First-principles data

Q: What does PET-MAD-S 1.6 (machine-learned potential) give for trigonal In5AlP6 (indium aluminum phosphide) (No. 156)?
A: The bulk modulus is 67 GPa.